Simulation summary

| crystal | space group | case | method | result | measured |
|---|---|---|---|---|---|
| Ba<sub>2</sub>PbOsO<sub>6</sub> | C2/m, no. 12 | - | r2SCAN | crystal density 8.02 g/cc; energy above the convex hull of competing phases 49 meV per atom; crystal binding energy relative to isolated atoms 5.21 eV per atom; total DOS at the Fermi energy 0.37 per eV per atom | - |
| four-layer hexagonal barium ruthenate | - | - | r2SCAN | crystal density 6.97 g/cc; energy above the convex hull of competing phases -29 meV per atom; crystal binding energy relative to isolated atoms 5.42 eV per atom; total DOS at the Fermi energy 0.33 per eV per atom | - |
| SnV<sub>4</sub>O<sub>12</sub> | C2/c, no. 15 | - | r2SCAN | crystal density 4.16 g/cc; energy above the convex hull of competing phases 40 meV per atom; crystal binding energy relative to isolated atoms 5.63 eV per atom | - |
| stannite Cu2CdSiTe4 | I-42m | - | r2SCAN+rVV10 | crystal density 5.86 g/cc; energy above the convex hull of competing phases 8 meV per atom; crystal binding energy relative to isolated atoms 3.26 eV per atom | density = 5.8811 g/cm³ (tetragonal, calculated from X-ray cell) |
| Ag<sub>16</sub>Ga<sub>9</sub>B<sub>7</sub>Se<sub>32</sub> | I-4, no. 82 | without spin polarization | HSE06 | crystal density 5.73 g/cc | - |
| BiInTa2O8 | P-1 | - | r2SCAN | crystal density 8.83 g/cc; energy above the convex hull of competing phases 29 meV per atom; crystal binding energy relative to isolated atoms 6.11 eV per atom | - |
| LuMgGaS4 | Imma | - | r2SCAN | crystal density 4.36 g/cc; energy above the convex hull of competing phases 119 meV per atom; crystal binding energy relative to isolated atoms 4.46 eV per atom | - |
| β1-Cu<sub>3</sub>Al | - | - | r2SCAN | crystal density 7.48 g/cc; energy above the convex hull of competing phases 17 meV per atom; crystal binding energy relative to isolated atoms 4.00 eV per atom; total DOS at the Fermi energy 0.26 per eV per atom | - |